Calculated properties

When the As$_\text{Al}$ defect in B3 aluminium antimonide (neutral) is calculated with DFT-PBEsol (remark: from a small supercell, whose images affect the defect strongly), the shortest As–Sb distance around As (×4) is 2.78 Å and the stretching force constant between arsenic and each of its 4 nearest antimony atoms is 3.8 eV/Å².